Calculations on Au4In3O8Sb (#166) with r2SCAN-L (remark: doubtful: it includes the strain energy of another functional's geometry) yield an excess enthalpy over a mechanical mixture of R-3m AuInO2 and R-3m AuSbO2 of -17.13 meV atom⁻¹.